{"compound": "BaSrCuAsO", "space_group": "P-1", "method": "r²SCAN", "atomic volume [Å³/atom]": 23}
{"compound": "CuFeBi", "space_group": "P4/nmm", "system": "-0.8% uniaxial strain along [001]", "method": "HISS", "N(E) within ~0.2 eV of E_F [states/eV per atom]": 0.214, "spin polarization near the Fermi level [%]": 15.47, "max. atomic spin moment m_s [Bohr magnetons]": 3.046}
{"compound": "BaVMnP2", "space_group": "I-4m2", "system": "-2.25% biaxial strain in the (001) plane", "method": "r²SCAN", "remark": "doubtful", "net spin moment [μ_B/atom]": 0.3}
{"compound": "Cd₃S₂Se₄Zn₃", "space_group": "P3m1", "method": "Stillinger-Weber (force field)", "C44 [GPa]": 28.93, "ν (Hill average)": 0.274, "longitudinal wave velocity of the polycrystalline aggregate [km s⁻¹]": 4.569, "isotropic aggregate V_S [km s⁻¹]": 2.549, "elastic-constant Debye temperature T_D [K]": 292.0}
{"compound": "CuGe₂P₃", "space_group": "Imm2", "method": "MS2", "remark": "doubtful: it includes the strain energy of another functional's geometry", "E_f [eV per atom]": -0.1}
{"compound": "MoNbW₅", "space_group": "Fmm2", "system": "+1.5% biaxial strain in the (001) plane", "method": "HSE03", "theoretical bandgap energy [eV]": 0.0}
{"compound": "B19 IrW", "space_group": "Pmma", "method": "r²SCAN", "N(E) within ~0.2 eV of E_F [states/eV per atom]": 0.594, "mean magnitude of the group velocity on the Fermi surface [10⁵ m/s]": 5.677}
{"compound": "NiGe (nickel germanide)", "space_group": "C2/m", "system": "+0.5% biaxial strain in the (001) plane", "method": "MACE-MPA-0 (machine-learned potential)", "strain energy [meV atom⁻¹]": 0.489, "mean biaxial stress (tension positive) [GPa]": 1.141}
{"compound": "CaO2", "space_group": "Pa-3", "method": "MACE-MPA-0 (machine-learned potential)", "atomic volume [Å³/atom]": 13}
{"compound": "Mn₂O₃ (manganese(III) oxide)", "space_group": "R3̄", "system": "-3% biaxial strain in the (0001) plane, other dimensions held", "method": "r²SCAN", "net spin moment [μ_B/atom]": 1.6}
{"compound": "D024 Pt₃Ti", "space_group": "P6₃/mmc", "system": "-1% biaxial strain in the (0001) plane", "method": "MEAM (force field)", "strain energy [meV atom⁻¹]": 3.934, "mean biaxial stress (tension positive) [GPa]": -4.185}
{"compound": "Fe5Si", "space_group": "C2/m", "system": "no spin", "method": "PBEsol", "N(E) within ~0.2 eV of E_F [states/eV per atom]": 1.596, "energy relative to the ferromagnetically initialized state [meV per Fe atom]": 122.4}
{"compound": "Al₅TaTi₆", "space_group": "P2/m", "method": "MACE-MPA-0 (machine-learned potential)", "lowest zone-center optical phonon frequency (negative if imaginary) [cm⁻¹]": 103.5}
{"compound": "MgYRh2Si2", "space_group": "P-3m1", "method": "MACE-MPA-0 (machine-learned potential)", "C44 [GPa]": 52.70, "ν (Hill average)": 0.275, "longitudinal wave velocity of the polycrystalline aggregate [km s⁻¹]": 5.655, "isotropic aggregate V_S [km s⁻¹]": 3.152, "elastic-constant Debye temperature T_D [K]": 405.9}
{"compound": "Ta2RhAuCo2Cd2", "space_group": "P-4m2", "system": "+3% biaxial strain in the (110) plane", "method": "PET-OMat-S (machine-learned potential)", "atomic volume [Å³/atom]": 16}
{"compound": "Mg₂GeO₄ (magnesium orthogermanate)", "space_group": "Imma", "method": "r²SCAN", "remark": "doubtful", "hole effective mass m_h* harmonically averaged over directions [m_e]": 2.424}